Simulation summary

Task: estimate the PBEsol result for IrPt3Sn8 (Pm-3m, No. 221).
Answer: formation energy -0.45 eV/atom

Q: What does LDA give for Li4AgI5 (R3m)?
A: The formation energy is -1.27 eV/atom.

Task: estimate the PBEsol result for SrLaNO (R3m, No. 160).
Answer: formation energy -2.10 eV/atom

Task: estimate the r2SCAN result for ordered In0.5Ga0.5Se (C2/c, No. 15).
Answer: formation energy -0.59 eV/atom

Q: What does r2SCAN give for CsPbSb (P63mc, No. 186)?
A: The formation energy is -0.46 eV/atom.

Q: What does PBEsol give for ordered Ba1.5Sr0.5CdS3 (Cm, No. 8)?
A: The formation energy is -1.59 eV/atom.

Q: What does PET-OMat-S (machine-learned potential) give for Ta2CrRh9 (P-3m1, No. 164)?
A: The formation energy is -0.43 eV/atom.

Q: What does MS0 give for SrMgAl2Ge2 (P-3m1, No. 164) (remark: doubtful: it includes the strain energy of another functional's geometry)?
A: The formation energy is -0.28 eV/atom.

Q: What does PBEsol give for CsKPdC2 (P3m1, No. 156)?
A: The formation energy is 0.07 eV/atom.

Measurements on HfSi (Pnma) find a formation enthalpy of -142 kJ/mol (298 K).
Task: estimate the r2SCAN result for HfSi (F-43m).
Answer: formation energy 0.46 eV/atom

Task: estimate the PBEsol result for Rb3ScCl6 (R-3, No. 148).
Answer: formation energy -2.13 eV/atom

Q: What does HSE06 give for Pb2ZrTaO6 (R3m)?
A: The formation energy is -2.25 eV/atom.

Task: estimate the HSE06 result for Ti2AlO (P63/mmc, No. 194) (remark: doubtful: it includes the strain energy of another functional's geometry).
Answer: formation energy -1.52 eV/atom

Q: What does HSE06 give for VZr2S3Se3 (P3m1, No. 156) (remark: doubtful: it includes the strain energy of another functional's geometry)?
A: The formation energy is -1.39 eV/atom.

Task: estimate the AM05 result for CuSiSbS (R3m, No. 160) (remark: doubtful: it includes the strain energy of another functional's geometry).
Answer: formation energy -0.10 eV/atom

Task: estimate the HSE06 result for In2Al5As4P3 (R3m, No. 160).
Answer: formation energy -0.54 eV/atom

Q: What does rVV10 give for TiAs2O6Br2 (P-3, No. 147)?
A: The formation energy is -1.53 eV/atom.

Q: What does r2SCAN give for Zn5SnSi (P4/mmm)?
A: The formation energy is 0.21 eV/atom.

Task: estimate the RPA@r²SCAN result for TaAu (P4/nmm, No. 129).
Answer: formation energy -0.09 eV/atom

Q: What does HSE06 give for Pd3Cu (Pmm2, No. 25)?
A: The formation energy is -0.09 eV/atom.

Task: estimate the PBEsol result for ilmenite-type ZnGeO3 (R-3).
Answer: formation energy -1.65 eV/atom

Task: estimate the SCAN result for MgPd3Ag2 (P-3m1, No. 164) (remark: doubtful: it includes the strain energy of another functional's geometry).
Answer: formation energy -0.32 eV/atom

Q: What does HSE06 give for Co7In (Fm-3m, No. 225) (remark: doubtful: the cell isn't fully relaxed)?
A: The formation energy is -0.04 eV/atom.

Task: estimate the BLYP result for TiSiO4 (Cmmm, No. 65).
Answer: formation energy -2.89 eV/atom

Task: estimate the r²SCAN+D3(BJ)-ATM result for Zr2TiS3H3I3 (Cm).
Answer: formation energy -1.20 eV/atom

Q: What does r²SCAN+rVV10 give for SbSeS (Cm, No. 8) (remark: doubtful: it includes the strain energy of another functional's geometry)?
A: The formation energy is -0.26 eV/atom.

Q: What does PET-OMAD-S (machine-learned potential) give for Ti2Ta4N3 (Cm)?
A: The formation energy is -1.26 eV/atom.

Task: estimate the HSE06 result for V2Ru3In (P4/mmm, No. 123).
Answer: formation energy -0.42 eV/atom

Task: estimate the r2SCAN result for TaMo2C3 (P-6m2).
Answer: formation energy -0.24 eV/atom

In experiments on In2Te5 (phase not stated), the formation enthalpy is -175.3 kJ/mol, or -0.2596 eV/atom (298.15 K).
Task: estimate the LDA result for In2Te5 (I4/m, No. 87).
Answer: formation energy -0.19 eV/atom

Task: estimate the HSE06 result for BaMgO2 (P3121, No. 152).
Answer: formation energy -2.69 eV/atom

Q: What does r2SCAN give for ScZrSi2P2 (P4mm)?
A: The formation energy is -0.74 eV/atom.